DFT results

Compound & Space group & Method & Result \\
\hline
rhombohedral Ba3NiO4 & R-3 & r2SCAN+U & per-atom electron population of the occupied Ba(5p) states 5.9; occupied Ba 5p band center relative to the valence band maximum -11.27 eV; per-atom electron population of the occupied Ni(3d) states 8.2; occupied Ni 3d band center relative to the valence band maximum -3.13 eV; per-atom electron population of the occupied O(2p) states 5.4; occupied O 2p band center relative to the valence band maximum -1.69 eV \\
orthorhombic SrZnPu2N4 & Cmcm & r²SCAN & per-atom electron population of the occupied N(2p) states 4.1; occupied N 2p band center relative to the valence band maximum -2.80 eV \\